Calculated properties

When holes in AsTeSe [C2/m] is calculated with HSE06+SOC, the thermoelectric power at 600 K and a carrier density of 1e+18 cm⁻³ is 430 μV/K, the thermoelectric power at 600 K and a carrier density of 1e+19 cm⁻³ is 290 μV/K, the thermoelectric power at 600 K and a carrier density of 1e+20 cm⁻³ is 181 μV/K and the thermoelectric power at 600 K and a carrier density of 1e+21 cm⁻³ is 53 μV/K.